Formula	System	Method	Remark	Change in electron barrier height at the top interface relative to the stoichiometric interface [eV]
ferroelectric Pca2_1 ZrO2(111) film sandwiched between Ru(0001) electrodes under short-circuit conditions	6 cation planes thick, hcp Ru strained to fit the film, abrupt single-domain model, polarization counted from cubic fluorite, with 1/2 F added for each outermost cation at its top interface, polarized toward the top interface	r2SCAN+rVV10	not checked against measurements; rough, as the potential in the film isn't linear; the film became distorted at an interface	0.10
orthorhombic (Pca2_1) Hf0.5Zr0.5O2(001) ferroelectric capacitor with Ti-terminated TiN(111) electrodes at zero bias	single-domain ordered alloy with 8 cation layers, abrupt contacts to rock-salt TiN strained to the film's lattice, zero of polarization at cubic fluorite, polarized toward the top contact, where 1/2 H is added per outermost cation	r2SCAN+rVV10	not checked against measurements; the reference film became distorted at an interface	1.08
shorted metal/AlN/metal structure ((0001)-oriented wurtzite film, Ru(0001) electrodes)	8 cation planes thick, hcp Ru strained to fit the film, abrupt single-domain model, with 1 N added for each outermost cation at its top interface, polarized away from the top interface	r2SCAN+rVV10	not checked against measurements; sensitive to the k-mesh in the reference capacitor	0.28
ferroelectric Pca2_1 HfO2(001) film sandwiched between Mo(110) electrodes under short-circuit conditions	8 cation planes thick, bcc Mo strained to fit the film, abrupt single-domain model, polarization counted from cubic fluorite, with 1 O added for each outermost cation at its top interface, polarized away from the top interface	PBEsol on r2SCAN+rVV10 geometries	not checked against measurements	0.32
ferroelectric Pca2_1 HfO2(001) film sandwiched between W(110) electrodes under short-circuit conditions	8 cation monolayers, bcc W strained onto the film, atomically abrupt single-domain film, P referred to the centrosymmetric cubic fluorite structure, at the upper interface 1/2 O removed and 1/2 N added per outermost cation, P pointing to the upper interface	LDA on r2SCAN+rVV10 geometries	not checked against measurements	-0.85